Crystal; Space group; Case; Theory; Remark; Result; expt.
TiPtSi; F-43m; (110) facet, thickness t = 10.4 Å; SCAN; -; ionization energy 4.39 eV; -
ZnN2H4Se; P21; Cu substituting for Zn, 1 in 4; WC; doubtful; "total magnetic moment per cell 0.333 μ_B; maximum spin magnetic moment on a single atom 0.154 μ_B"; -
Ge2N2O; Cmc2_1; (010) facet, thickness t = 8.7 Å; HSE06@PBE; -; ionization energy 7.45 eV; -
ordered InTe0.75S0.25; -; freestanding sheet; DFT-PBE; doubtful; electron affinity (EA) 4.28 eV; -
PdNiAgIn2; P3m1; (11-20) facet, thickness t = 4.4 Å; PW91; doubtful; density of electronic states g(E) within roughly 0.2 eV on either side of the Fermi level 0.624 states/eV per atom; -
Al4As2PSb; Cm; -; RPBE+D3(BJ); doubtful: it includes the strain energy of another functional's geometry; formation energy referenced to the Cm phases of Al4As3Sb and Al4P3Sb 5.564 meV/atom; -
WGeSi; Cmcm; -; DFT-r2SCAN; -; density of electronic states g(E) within roughly 0.2 eV on either side of the Fermi level 0.124 states/eV per atom; -
B3As2Sb; P3m1; (11-20) facet, thickness t = 3.5 Å; PW91; -; calculated band gap 1.11 eV; -
NbWS4; Pm; freestanding sheet, 4 ML; optB88-vdW; -; E_vac − EF 6.21 eV; -
AlIn3AsSb3; R3m; -; DFT-r2SCAN; -; volume 31.9 Å³ per atom; -
cubic ZrN; -; -; DFT-PBE; -; "a-axis lattice constant 4.594 Å; theoretical density 7.210 g/cm³; mean nearest-neighbour (NN) spacing 2.297 Å; smallest interatomic separation 2.297 Å"; a = 4.57 Å (face-centred cubic, powder, X-ray diffraction), density 7.35 g/cm³ (fcc)
t-ZrO2; -; (100) facet, thickness t = 10.7 Å; DFT-PBE; -; electron affinity (EA) 2.13 eV; ZrO2 (phase not stated): electron affinity 2.5 eV
In3AlO6; R3; neutral In vacancy (site 2 of 3), 40-atom cell; DFT (LDA); -; "total magnetic moment per cell 2.999 μ_B; maximum spin magnetic moment on a single atom 0.361 μ_B"; -
Au2InGa2; P6_3/mmc; -; DFT-r2SCAN; -; density of electronic states g(E) within roughly 0.4 eV on either side of the Fermi level 0.311 states/eV per atom; -
PbBr2; R-3m; freestanding sheet, 1L nanosheet; rVV10; -; formation enthalpy -1.10 eV per atom; -
Mo6IrPt; Pm-3; -; DFT-PBEsol; -; density of electronic states g(E) within roughly 0.4 eV on either side of the Fermi level 1.058 states/eV per atom; -
Zn2Mn3O8; P6_3mc; neutral oxygen vacancy (next to 3 Mn), 26-atom supercell; HSE03; -; "calculated HOMO-LUMO gap 0.659 eV; total magnetic moment per cell 18 μ_B; maximum spin magnetic moment on a single atom 2.975 μ_B"; -
FeTeSe; Pmn2_1; -; DFT-PBE; -; "a-axis lattice constant 3.759 Å; b-axis length 5.022 Å; unit cell dimension c 6.028 Å"; -
Fe2O3; R-3c; (0001) facet, thickness t = 8.9 Å; DFT-PBE; -; maximum spin magnetic moment on a single atom 3.519 μ_B; -
Si4Ge3C; P-43m; N substituting for Ge, 1 in 12; DFT-PBEsol; -; energy of substitution 0.01 eV; -
PtAuZn2Ge2; R3m; aluminum-for-germanium substitution (next to 1 Au, 3 Pt and 6 Zn), site fraction 1/8; DFT-PBE; -; density of electronic states g(E) within roughly 0.4 eV on either side of the Fermi level 0.379 states/eV per atom; -
WO2Br2; Pmma; freestanding sheet, 1L nanosheet; rev-vdW-DF2; -; ionization energy 6.93 eV; -
antifluorite Mg2Ge; Fm-3m; (111) facet, thickness t = 7.4 Å; PW91; -; ionization energy 3.43 eV; -
LiAg2Br3; Cmmm; (100) facet, thickness t = 8.4 Å; DFT-PBEsol; -; "mean nearest-neighbour (NN) spacing 2.757 Å; slab thickness between the outermost nuclei 5.992 Å; smallest interatomic separation 2.593 Å"; -